Computed values

1. vacant O site near the interface of SiO2 on Si3N4, 5.1 Å from interface 1 in a-SiO2, coordinated by 2 Si: HSE06 (remark: one site in one model; this method missed its lab check) 29Si isotropic hyperfine interaction at the main spin-bearing atom, charge state +1 -1214.8 MHz
2. SiO2/Si0.75Ge0.25(110) interface with the Si0.75Ge0.25 strained to Si, Si dangling bond (backed by three Si, a centre of the Pb family) near the interface, 1.0 Å from interface 1 on the Si0.75Ge0.25 side: HSE06 (remark: one site in one model; this method missed its lab check) 29Si isotropic hyperfine interaction at the main spin-bearing atom, charge state 0 -248.7 MHz
3. Si vacancy with added H near the interface of SiO2 on Si(001) (model 3), in the silicon, 3.4 Å away from interface 1: HSE06 (remark: one site in one model; this method missed its lab check) 29Si isotropic hyperfine interaction at the main spin-bearing atom, charge state -2 -729.4 MHz
4. near-interface Si dangling bond (back bonds: 2 Si, 1 O) in HfSiO4 on Si(001), 0.6 Å deep in Si, interface 2, bottom Si(001)/HfSiO4 interface: HSE06 (remark: one site in one model; this method missed its lab check) 29Si isotropic hyperfine interaction at the main spin-bearing atom, charge state 0 -427.2 MHz
5. Si DB with three O nearest neighbours near the interface of SiO2/4H-SiC, polar faces, 4.6 Å into a-SiO2 from interface 1, SiO2/4H-SiC(0001) (Si face): HSE06 (remark: one site in one model; this method missed its lab check) 29Si isotropic hyperfine interaction at the main spin-bearing atom, charge state 0 -1238.5 MHz
6. O-vacancy defect near the interface of an amorphous SiO2 film on amorphous InGaZnO4 (model #2), 4.4 Å from interface 2 in a-SiO2, coordinated by 2 Si: HSE06 (remark: one site in one model; this method missed its lab check) 29Si isotropic hyperfine interaction at the main spin-bearing atom, charge state +1 -1230.7 MHz